Simulation summary

- the aqueous conversion of [InCl2(H2O)4]⁺ (octahedral, singlet) to [InCl2(H2O)5]⁺ (pentagonal bipyramidal, singlet), balanced by liquid water: ωB97M-V/SMD//B3LYP-D4 with 12 explicit outer waters and a learned potential's vibrations (remark: not checked against measurements; unsure by about 10 kJ/mol) standard Gibbs free energy change at 25 °C 36.0 kJ/mol